compound  symmetry  functional  static dielectric constant
Na2Cd(SO4)2·4H2O  P21/c  r2SCAN  6
RbFe2Se3  Cmcm  r2SCAN+rVV10 and HSE06  9
Ca4TeSe3  P2/c  r2SCAN and r2SCAN+rVV10  11
Ga2TeSe2  I41md  r2SCAN and r2SCAN+rVV10  9
cesium europium tribromide  Pnma  r2SCAN+rVV10 and HSE06  7
Cu2Ga2TeS3  C2  r2SCAN  11
GeSb4S7  P21/m  r2SCAN and r2SCAN+rVV10  50
ZnC6H2O4N2·2H2O  P-1  r2SCAN and r2SCAN+rVV10  5
TbAsO4  I41/amd  r2SCAN  9
Ba2Cu2FeF12  P-1  PBEsol+U  12
BaRuSbO6  P312  r2SCAN and HSE06  12
NH4NaPO3F·H2O  Pc  r2SCAN and r2SCAN+rVV10  5
olivine-type LiNiAsO4  -  r2SCAN+U and HSE06  8
Zn3MnS4  P3m1  r2SCAN and HSE06  8
La3BiO4Se3  Amm2  r2SCAN  50
CaFe3O5  Cmcm  r2SCAN+U and HSE06  22